Crystal, System, Functional, Remark, Breaking Mo-C bond distance at the TS [Å], "C–H distance in the transition state, forming bond [Å]", "Rigid-slab imaginary frequency at the first-order saddle point, given as a positive number [cm⁻¹]", net adsorbate charge at the transition state from Bader analysis [e], Zero-point energy correction to the forward activation energy [eV]
the reaction Mo(EtCp)2* + H* → Mo(EtCp)* + EtCpH* on Mo(110), EtCpH: 1-ethylcyclopentadiene, rev-vdW-DF2, "the saddle is only one stage's, and another may be higher; DFT didn't follow the whole path", 2.87, 1.15, 75, -1.05, 0.16